Computed values

| Compound | Space group | Functional | Interband ε$_{2}$ at 0.5 eV | Interband ε$_{2}$ at 0.75 eV | Interband ε$_{2}$ at 1 eV | Interband ε$_{2}$ at 1.25 eV | Interband ε$_{2}$ at 1.5 eV | Interband ε$_{2}$ at 2 eV |
|---|---|---|---|---|---|---|---|---|
| ScZnSi | P63/mmc | DFT (r2SCAN) | 12 | 35 | 37 | 40 | 24 | 19 |